Formula, Symmetry, System, Functional, Remark, Result
acetic acid adsorbed on a free monolayer of MoSe2, -, "molecular adsorbate, areal density 0.66 nm⁻²", r2SCAN+rVV10, -, net Bader charge on the adsorbate -0.02 e; vacuum level shift on adsorption -0.11 eV
α-cristobalite SiO₂(101) with 4.9 Q³ silanols/nm², -, "surface O atom (bonded to H and Si, and to V of the adsorbate; level with the adsorbate-free surface's top heavy atom) beside the adsorbed product of the step O-VO(OiPr)2* + H → O-VO(OiPr)(OCMe2)* + H2 (earlier: VO(OiPr)3 binds at O-H and loses OiPr as iPrOH), coverage = 0.61/nm2", r2SCAN on r2SCAN+rVV10 geometries, the product may have lower forms, "Bader charge of O (ground state) -1.47 e; Bader charge of O (with the core hole, counting its charge) -0.90 e"
"Y+P co-substituted HfO₂ with the tetragonal P42/nmc structure (cation-site fractions: 6.25% Y, 6.25% P)", -, "0 GPa, Hf₂₈Y₂P₂O₆₄ quasirandom supercell, single configuration", PBEsol, "the same calculation in r2SCAN+rVV10 missed its lab check; the tetragonal cell is distorted, and is tetragonal only on average", mean static permittivity (at fixed strain) 32.1; lowest principal static permittivity (at fixed strain) 23.2; middle principal static permittivity (at fixed strain) 35.3; highest principal static permittivity (at fixed strain) 37.9
N vacancy decorated with 2 H atoms in the interfacial region of Si₃N₄ on the polar faces of GaN, -, "a-Si₃N₄/GaN(0001̄) N-face, interface 2, 1.4 Å into the a-Si₃N₄", r2SCAN, one site in one model; this method missed its lab check, N-H bond length (charge state +1) 1.024 Å; harmonic N-H stretch wavenumber (charge state +1) 3394 cm-1; anharmonic N-H stretch wavenumber (charge state +1) 3241 cm-1; harmonic N-D stretch wavenumber (charge state +1) 2480 cm-1; anharmonic N-D stretch wavenumber (charge state +1) 2398 cm-1
dititanium nitride, "P4₂/mnm, No. 136", "I interstitial defect, p(HI) = p(H₂) = 1 bar, assuming no compound formation", RPBE on rescaled r2SCAN geometries, "not checked against measurements; the lowest interstitial has a host atom off its site, which may take a high barrier to reach; in the undisturbed crystal it would dissolve less, bind to vacancies more strongly and perhaps move faster; the small cell strains the interstitial, raising its energy", log10 of the solubility in I atoms per host atom (100 °C) -100.4; log10 of the solubility in I atoms per host atom (400 °C) -58.0; log10 of the solubility in I atoms per host atom (800 °C) -38.3
amorphous In-Zn oxide (In:Zn = 2:1), -, "O atom (bonded to 3 In and 1 Zn; 3.42 Å from the defect) at interstitial H (charge +1; as a hydroxyl; nearest metals Zn at 2.5 Å, In at 2.6 Å, In at 2.7 Å, In at 3.1 Å and Zn at 3.1 Å)", r2SCAN, such values missed their lab check; a learned potential made the glass; includes a lasting rearrangement of the glass, quadrupole coupling C_Q of ¹⁷O -2.71 MHz; field-gradient asymmetry η 0.63
beta-Ga2O3, C2/m, "Zr on Ga's site next to a vacancy of Ga, on the Ga site with 4 O neighbours at a mean 1.84 Å and the Ga site with 6 O neighbours at a mean 2.00 Å, net spin 1 μB at charge -1 and 0 μB at charge -2, in a metastable form at charge -1 and -2", HSE06, "one charge is never the lowest (negative U); such barriers missed their lab check, and real ones can be far lower", classical capture barrier from the configuration-coordinate curves (electron capture at charge -1) 0.13 eV; Marcus capture barrier (electron capture at charge -1) 0.14 eV
interface between Si₄O₅N₂ and Si(001), -, "Si dangling bond (backed by three Si, a centre of the Pb family) with added Br near the interface, at a depth of 0.9 Å in the Si from interface 1", r2SCAN, "one site in one model; the site was built around H, so may be tight; a lower structure may be missing; not checked against measurements", "passivation reaction energy (negative if exothermic) exchanging atoms with Br2 molecules (Fermi level at mid-gap of Si) 0.08 eV; passivation reaction energy (negative if exothermic) from HBr, releasing 1/2 H2 (Fermi level at mid-gap of Si) 0.62 eV"